Calculated properties

crystal & space group & system & method & remark & theoretical band gap [eV] & experiment \\
\hline
C12Cl8N4S2 & C2/m & - & HSE06+D3(BJ) & - & 1.03 & - \\
TaPt3 & I4/mmm & - & HSEsol & - & 0.00 & - \\
B2 NiGa & Pm-3m & - & hybrid DFT (HSE06) & - & 0.00 & - \\
In2O3 & Cmc21 & +3% biaxial strain in the (001) plane, other dimensions held & vdW-DF-cx & - & 0.90 & unstrained In2O3 (bixbyite, Ia-3): band gap 2.7 eV (indirect, from optical absorption, approximate) \\
CuSiP2 & I-42d & - & TASK & - & 0.00 & - \\
Mn4P2O9 & Pnma & - & DFT (PBEsol) & - & 0.83 & - \\
Cu2ZnTiS2Se2 & Aem2 & - & hybrid DFT (HSE06) & doubtful & 0.45 & - \\
Pt2Ge3 & P-3m1 & - & hybrid DFT (HSE06) & - & 0.00 & - \\
Sc2GeO4 & R-3m & at 4.5 GPa & hybrid DFT (HSE06) & - & 3.11 & - \\
La2Cu2Au3 & C2/m & on the lattice of La2Pd2Au3 & DFT (PBEsol) & - & 0.00 & - \\
KSmSe2 & R-3m & - & DFT (r2SCAN) & - & 0.00 & - \\
Cs4RbAuO2Se & P4/mmm & - & RS-DDH & - & 3.23 & - \\
niobium hemicarbide (Nb2C) & P-3m1 & +1.5% biaxial strain in the (10-10) plane & DFT (PBEsol) & - & 0.00 & unstrained NbC0.5 (alloy, orthorhombic): band gap 0 eV (a metal, no gap) \\
LaRu2GeSi & I4mm & +2.25% biaxial strain in the (001) plane, other dimensions held & HLE17 & - & 0.00 & - \\
HCdOF & Pmn21 & - & DFT (PBEsol) & - & 1.78 & - \\
C16H6Cl2N4 & P21/c & - & HSE06+D3(BJ) & - & 2.33 & - \\